Sr3Ag2Zn2Sb4 in P-3m1, no. 164 by MACE-MPA-0 (machine-learned potential) -> elastic stiffness constant C44 20.65 GPa, Poisson's ratio (Hill) 0.267, longitudinal sound speed in the polycrystalline material 3.394 km/s, transverse elastic wave velocity in the polycrystal 1.914 km/s, θ_D^el 207.9 K
Mn3Ni5 in Cmmm, no. 65, -2% strain applied along the [010] axis by PBEsol -> volume 11 Å³ per atom